compound, space group, functional, transverse acoustic velocity vT in polycrystalline form [km s⁻¹], Debye temperature from elastic wave velocities [K]
rhombohedral MnPbAgLiCl6, R3, HSE06, 1.487, 168.9